First-principles data

Compound	Space group	Case	Functional	Computed band gap [eV]	expt.
tetragonal BTO	P4mm, No. 99	-2% (001) biaxial strain	GW (G₀W₀@PBE)	3.56	BaTiO3 (P4mm): band gap = 3.2 eV (undoped)